Simulation summary

Formula  Symmetry  System  Theory  Result
monoclinic Ru2CuAl3  Pm  in the Ag2CuAl3 lattice  r2SCAN+D3(BJ)-ATM  DOS near EF (about ±0.2 eV) 0.751 states/eV per atom
tetragonal AuLi4  I4/mmm  in the AuMg4 lattice  DFT (LDA)  DOS near EF (about ±0.2 eV) 0.398 states/eV per atom
tetragonal Ag2ZnPbTe4  I-42m  -  WC  DOS near EF (about ±0.2 eV) 0.375 states/eV per atom
RuCoNiAl3  P3m1  -  BLYP  DOS near EF (about ±0.2 eV) 0.506 states/eV per atom
cubic Mg2ScZn  F-43m  -  DFT-HSE06  DOS near EF (about ±0.2 eV) 0.360 states/eV per atom; Fermi-surface average of vF 7.365 10⁵ m/s
cubic perovskite SrGeO3  -  -  rev-vdW-DF2  DOS near EF (about ±0.2 eV) 0.056 states/eV per atom
RhPt5  Cmmm  -3% biaxial strain in the (010) plane  TPSS  DOS near EF (about ±0.2 eV) 1.796 states/eV per atom
ZrNbGe2Sb2  P4mm  -1% biaxial strain in the (001) plane  DFT-HSE06  DOS near EF (about ±0.2 eV) 0.223 states/eV per atom; energy relative to the unstrained structure 3.281 meV atom⁻¹; mean in-plane stress (negative in compression) -2.679 GPa
tetragonal HfCuAg  I4mm  in the HfAuAg lattice  LAK  DOS near EF (about ±0.2 eV) 0.582 states/eV per atom; Fermi-surface average of vF 2.541 10⁵ m/s
tetragonal YPd2P2  P4/mmm  -  HSE03+SOC  DOS near EF (about ±0.2 eV) 0.360 states/eV per atom
tetragonal HfPtPdAu  I-4m2  in the HfPtPdCu lattice  DFT-PBEsol  DOS near EF (about ±0.2 eV) 0.269 states/eV per atom; Fermi-surface average of vF 6.943 10⁵ m/s
orthorhombic LaAuGaAl2  Imm2  -  MS2  DOS near EF (about ±0.2 eV) 0.250 states/eV per atom